DFT results

TaNbC2 [R3m], neutral Nb vacancy, 28-atom cell; SCAN; density of states within about 0.4 eV of the Fermi level: 0.241 states/eV per atom
Nb$_{2}$NiAl$_{3}$ [R$\bar{3}$m]; SOGGA; density of states within about 0.4 eV of the Fermi level: 0.637 states/eV per atom
ZrRuFeSn [P$\bar{4}$3m]; OFR2; density of states within about 0.4 eV of the Fermi level: 0.320 states/eV per atom
Sc$_{2}$Pd$_{5}$Al [Pbam], scandium-site tungsten, 1 in 8; MS1; density of states within about 0.4 eV of the Fermi level: 0.622 states/eV per atom
L21 MnCu$_{2}$Al, aluminum-site silicon, 25% Si; DFT-r2SCAN; density of states within about 0.4 eV of the Fermi level: 0.286 states/eV per atom; net spin moment of the cell: 15.13 μB; largest spin moment on one atom: 3.896 μB
LiIr$_{2}$AgO$_{6}$ [R3], neutral iridium-site vacancy (site 1 of 2), 40-atom cell; r2SCAN-L; density of states within about 0.4 eV of the Fermi level: 0.621 states/eV per atom
Ag$_{5}$CuSn$_{2}$ [Fmm2], silver-site nickel (site 2 of 5), 1 in 20; SG4; density of states within about 0.4 eV of the Fermi level: 0.309 states/eV per atom
IrSn [P$\bar{3}$m1], tin-site zinc, 1 in 18; sX-LDA; density of states within about 0.4 eV of the Fermi level: 0.307 states/eV per atom
PdIn$_{6}$ [P4/mmm]; DFT-HSE06; density of states within about 0.4 eV of the Fermi level: 0.395 states/eV per atom
Sc$_{3}$Ru$_{2}$IrAl$_{3}$ [P$\bar{6}$2m], neutral ruthenium-site vacancy, 27-atom cell; DFT-r2SCAN; density of states within about 0.4 eV of the Fermi level: 0.628 states/eV per atom
Nb$_{4}$AgAu$_{11}$ [Amm2], middle pair; DFT-r2SCAN; density of states within about 0.4 eV of the Fermi level: 0.517 states/eV per atom; interaction energy of the pair (negative for attraction): -0.007 eV
auricupride (AuCu$_{3}$), copper-site zinc, 1 in 24; BEEF-vdW; density of states within about 0.4 eV of the Fermi level: 0.301 states/eV per atom